Formula & Space group & Case & Theory & Remark & Result & experiment \\
\hline
NaHSe & P4/nmm, tetragonal & - & N12 & - & onset of strong absorption (10 per μm) 4.345 eV; reflectance at 589 nm 12.49 %; refractive index at 589 nm 2.093; extinction coefficient at 589 nm 0.000; refractive index at 193 nm 1.791; extinction coefficient at 193 nm 1.590 & - \\
Cd2Pb2SeTe3 & Amm2 & - & r²SCAN & - & onset of strong absorption (10 per μm) 1.976 eV; reflectance at 589 nm 34.16 %; refractive index at 589 nm 3.639; extinction coefficient at 589 nm 0.766; refractive index at 193 nm 1.143; extinction coefficient at 193 nm 1.660 & - \\
HfBa2GeO6 & P4/mmm, tetragonal & - & HSE & - & onset of strong absorption (10 per μm) 5.917 eV; reflectance at 589 nm 11.26 %; refractive index at 589 nm 2.010; extinction coefficient at 589 nm 0.000; refractive index at 193 nm 2.514; extinction coefficient at 193 nm 0.308 & - \\
GeGaF5 & C2/c & - & r²SCAN & - & onset of strong absorption (10 per μm) 4.860 eV; reflectance at 589 nm 5.947 %; refractive index at 589 nm 1.645; extinction coefficient at 589 nm 0.000; refractive index at 193 nm 1.611; extinction coefficient at 193 nm 0.291 & - \\
Ba3SnF2 & Cmcm & at 1 GPa & GW (G₀W₀@PBEsol) & - & onset of strong absorption (10 per μm) 1.574 eV; reflectance at 589 nm 38.76 %; refractive index at 589 nm 3.240; extinction coefficient at 589 nm 1.785; refractive index at 193 nm 0.768; extinction coefficient at 193 nm 1.047 & - \\
trirutile VTa2O6 & - & +1% biaxial strain in the (001) plane & r²SCANh & not the ground state & onset of strong absorption (10 per μm) 1.707 eV; reflectance at 589 nm 26.54 %; refractive index at 589 nm 2.719; extinction coefficient at 589 nm 0.987; refractive index at 193 nm 2.381; extinction coefficient at 193 nm 1.173 & - \\
N & P6_3/mmc, hexagonal & at 1.5 GPa & r²SCAN+D3(BJ) & - & onset of strong absorption (10 per μm) 7.863 eV; reflectance at 589 nm 3.719 %; refractive index at 589 nm 1.478; extinction coefficient at 589 nm 0.000; refractive index at 193 nm 1.641; extinction coefficient at 193 nm 0.000 & N2 (solid) at ambient pressure: refractive index = 1.22 (4 K) \\
SnGeO2 & Pc, monoclinic & +1% biaxial strain in the (010) plane, other dimensions held & HSE & - & onset of strong absorption (10 per μm) 3.681 eV; reflectance at 589 nm 18.30 %; refractive index at 589 nm 2.495; extinction coefficient at 589 nm 0.000; refractive index at 193 nm 1.755; extinction coefficient at 193 nm 1.277 & - \\
CdHgBeS3 & Imm2, orthorhombic & on the lattice of BeHgZnS3 & GGA-PBEsol & - & onset of strong absorption (10 per μm) 2.541 eV; reflectance at 589 nm 25.34 %; refractive index at 589 nm 3.013; extinction coefficient at 589 nm 0.197; refractive index at 193 nm 2.723; extinction coefficient at 193 nm 1.985 & - \\
Be3Pb3S2Se4 & Cm, monoclinic & - & HSE & - & onset of strong absorption (10 per μm) 2.526 eV; refractive index at 193 nm 2.003; extinction coefficient at 193 nm 2.030 & - \\
ZrCaN2 & P4/nmm, tetragonal & - & MGGAC & - & onset of strong absorption (10 per μm) 3.555 eV; reflectance at 589 nm 20.62 %; refractive index at 589 nm 2.663; extinction coefficient at 589 nm 0.010; refractive index at 193 nm 2.199; extinction coefficient at 193 nm 1.337 & - \\
CdBe2S3 & Cc & on the lattice of MgBe2S3 & r²SCAN & - & onset of strong absorption (10 per μm) 4.297 eV; reflectance at 589 nm 17.65 %; refractive index at 589 nm 2.449; extinction coefficient at 589 nm 0.000; refractive index at 193 nm 3.259; extinction coefficient at 193 nm 1.367 & - \\
Ag2BeGeS4 & I-4, tetragonal & - & GGA-PBEsol & - & onset of strong absorption (10 per μm) 2.131 eV; reflectance at 589 nm 33.19 %; refractive index at 589 nm 3.676; refractive index at 193 nm 2.297; extinction coefficient at 193 nm 1.756 & - \\
HfZrMo4O16 & C2 & -1% biaxial strain in the (001) plane & GW (G₀W₀@r²SCAN) & - & onset of strong absorption (10 per μm) 4.968 eV; reflectance at 589 nm 14.30 %; refractive index at 589 nm 2.217; extinction coefficient at 589 nm 0.000; refractive index at 193 nm 2.739; extinction coefficient at 193 nm 1.407 & - \\
La2Hf2O5Se2 & I4/mmm & - & HSE & - & onset of strong absorption (10 per μm) 4.322 eV; reflectance at 589 nm 16.11 %; refractive index at 589 nm 2.341; extinction coefficient at 589 nm 0.000; refractive index at 193 nm 2.840; extinction coefficient at 193 nm 1.197 & - \\
VNbLu2O8 & C2, monoclinic & - & CAM-B3LYP & - & onset of strong absorption (10 per μm) 7.644 eV; reflectance at 589 nm 11.38 %; refractive index at 589 nm 2.018; extinction coefficient at 589 nm 0.000; refractive index at 193 nm 2.325; extinction coefficient at 193 nm 0.000 & - \\
akimotoite (MgSiO3) & R-3, rhombohedral & +1.5% biaxial strain in the (11-20) plane & r²SCAN & - & onset of strong absorption (10 per μm) 7.680 eV; reflectance at 589 nm 6.936 %; refractive index at 589 nm 1.715; extinction coefficient at 589 nm 0.000; refractive index at 193 nm 1.904; extinction coefficient at 193 nm 0.000 & unstrained MgSiO3 (enstatite): refractive index = 1.65 (approximate average index) \\
InPd2Zr2P & I-42d, tetragonal & +2.25% biaxial strain in the (100) plane, other dimensions held & HSE & - & onset of strong absorption (10 per μm) 1.368 eV; reflectance at 589 nm 50.65 %; refractive index at 589 nm 4.854; extinction coefficient at 589 nm 2.252; refractive index at 193 nm 1.905; extinction coefficient at 193 nm 2.476 & - \\
BiZnNO & P4/nmm, tetragonal & at 12 GPa & r²SCAN & - & onset of strong absorption (10 per μm) 2.337 eV; reflectance at 589 nm 34.15 %; refractive index at 589 nm 3.803; extinction coefficient at 589 nm 0.175; refractive index at 193 nm 1.841; extinction coefficient at 193 nm 1.850 & - \\
Be2Si2PAs3 & C2, monoclinic & - & DD-r²SCANH & - & onset of strong absorption (10 per μm) 3.482 eV; reflectance at 589 nm 28.19 %; refractive index at 589 nm 3.264; extinction coefficient at 589 nm 0.001; refractive index at 193 nm 2.080; extinction coefficient at 193 nm 3.020 & - \\
PbTe & P6_3/mmc, hexagonal & -1% uniaxial strain along [0001] & r²SCAN & - & onset of strong absorption (10 per μm) 1.756 eV; reflectance at 589 nm 58.54 %; refractive index at 589 nm 6.349; extinction coefficient at 589 nm 2.692; refractive index at 193 nm 0.585; extinction coefficient at 193 nm 2.009 & unstrained PbTe (rock-salt, Fm-3m): refractive index = 5.65 (near infrared) \\
Mg2PN3 & Cmc2_1, orthorhombic & +0.75% uniaxial strain along [001] & RS-DDH & - & onset of strong absorption (10 per μm) 7.010 eV; reflectance at 589 nm 9.872 %; refractive index at 589 nm 1.916; extinction coefficient at 589 nm 0.000; refractive index at 193 nm 2.328; extinction coefficient at 193 nm 0.002 & - \\
B6NP5 & Pmm2, orthorhombic & -1.5% biaxial strain in the (001) plane & r²SCAN+D4 & - & onset of strong absorption (10 per μm) 3.774 eV; reflectance at 589 nm 26.35 %; refractive index at 589 nm 3.109; extinction coefficient at 589 nm 0.024; refractive index at 193 nm 4.229; extinction coefficient at 193 nm 2.638 & - \\
Cs2LiRhF6 & Fm-3m & on the lattice of Rb2LiRhF6 & r²SCANh & - & onset of strong absorption (10 per μm) 6.887 eV; reflectance at 589 nm 6.596 %; refractive index at 589 nm 1.691; extinction coefficient at 589 nm 0.000; refractive index at 193 nm 2.040; extinction coefficient at 193 nm 0.073 & - \\
SrN6 & P2_1/m, monoclinic & +1% uniaxial strain along [100] & HSE & - & onset of strong absorption (10 per μm) 5.624 eV; reflectance at 589 nm 10.11 %; refractive index at 589 nm 1.932; extinction coefficient at 589 nm 0.000; refractive index at 193 nm 3.228; extinction coefficient at 193 nm 1.490 & - \\
MgBaNH & P6_3mc, hexagonal & - & r²SCAN & - & onset of strong absorption (10 per μm) 2.464 eV; reflectance at 589 nm 22.94 %; refractive index at 589 nm 2.839; extinction coefficient at 589 nm 0.001; refractive index at 193 nm 1.931; extinction coefficient at 193 nm 1.017 & - \\
InGaAl8As4P6 & Pm & - & B1WC & - & onset of strong absorption (10 per μm) 3.694 eV; reflectance at 589 nm 24.84 %; refractive index at 589 nm 2.987; extinction coefficient at 589 nm 0.000; refractive index at 193 nm 2.057; extinction coefficient at 193 nm 3.112 & - \\
AlBi2S4I & C2/m, monoclinic & - & SOGGA11-X & - & onset of strong absorption (10 per μm) 4.485 eV; reflectance at 589 nm 20.78 %; refractive index at 589 nm 2.676; extinction coefficient at 589 nm 0.000; refractive index at 193 nm 2.622; extinction coefficient at 193 nm 2.700 & - \\
HgTe & P3_221, trigonal & -1.2% uniaxial strain along [0001] & HSE & - & onset of strong absorption (10 per μm) 2.368 eV; reflectance at 589 nm 35.76 %; refractive index at 589 nm 3.968; extinction coefficient at 589 nm 0.156; refractive index at 193 nm 1.073; extinction coefficient at 193 nm 1.683 & unstrained HgTe (F-43m): refractive index = 3.7 \\
Cd5S4Se & I4/m, tetragonal & -2% uniaxial strain along [001] & r²SCAN & - & onset of strong absorption (10 per μm) 2.801 eV; reflectance at 589 nm 27.67 %; refractive index at 589 nm 3.220; extinction coefficient at 589 nm 0.017; refractive index at 193 nm 1.560; extinction coefficient at 193 nm 1.882 & - \\
WMoIn2N6 & R3, rhombohedral & - & DD-r²SCANH & - & onset of strong absorption (10 per μm) 2.683 eV; reflectance at 589 nm 31.91 %; refractive index at 589 nm 3.596; extinction coefficient at 589 nm 0.000; refractive index at 193 nm 2.037; extinction coefficient at 193 nm 1.442 & - \\
Rb2TeO2F4 & I4/m, tetragonal & -1.5% uniaxial strain along [100] & evGW@r²SCAN & - & onset of strong absorption (10 per μm) 9.418 eV; reflectance at 589 nm 2.892 %; refractive index at 589 nm 1.410; extinction coefficient at 589 nm 0.000; refractive index at 193 nm 1.469; extinction coefficient at 193 nm 0.000 & - \\